lanthanum disilicate(010) surface (C2/m), terminated by La over 2 O, from the bulk band edges
functional: HSE06
E_vac − E_VBM: 5.69 eV

orthoferrite YFeO3(100) surface, terminated by 2 O over Y, from the bulk band edges
functional: HSE06
E_vac − E_VBM: 6.88 eV

C6H18MnN4Se3Sn(001) surface (P-1), terminated by H over 2 H, from the bulk band edges
functional: r²SCAN+rVV10
E_vac − E_VBM: 3.75 eV

barium nickel tungstate(110) surface (Fm-3m), terminated by 2 O over Ba2NiWO2, from the bulk band edges
functional: r²SCAN+U
E_vac − E_VBM: 6.42 eV